Crystal & Case & Method & Remark & Oxygen-17 quadrupolar coupling C_Q [MHz] \\
\hline
am-InGaZnO$_{4}$ & O atom (bonded to 2 In and 1 Zn; 3.74 Å from the defect) at an O vacancy (charge 0; the missing O was bonded to 1 In, 2 Ga and 1 Zn; nearest metals Ga at 1.5 Å, Ga at 1.7 Å, Zn at 2.2 Å, In at 2.4 Å and Ga at 3.5 Å) & HSE06 on r2SCAN geometries & such values missed their lab check; a learned potential made the glass & 4.97 \\